HISS predicts that In$_4$N$_2$PAs [Pmm2] has a theoretical E$_g$ of 0.00 eV.

DSH gives InAl$_2$N$_3$ [Cmc2$_1$] a theoretical E$_g$ of 3.98 eV.

HISS gives Ca$_2$LaGaN [P4/mmm] a theoretical E$_g$ of 0.00 eV.

DFT (r2SCAN) predicts that YAgAl [P$\bar{6}$m2] has a theoretical E$_g$ of 0.00 eV.

hybrid DFT (HSE06) gives SrSbAs [P3m1] a theoretical E$_g$ of 0.00 eV.

HISS gives ordered ZnGa$_{0.5}$Al$_{0.5}$ [C2/m] (at 4 gigapascals) a theoretical E$_g$ of 0.00 eV.

DFT (r2SCAN) predicts that LaTeCl [Pnma] has a theoretical E$_g$ of 1.24 eV.

DFT-PBEsol predicts that lithium aluminum iodide (LiAlI$_4$) [I$\bar{4}$] has a theoretical E$_g$ of 3.53 eV.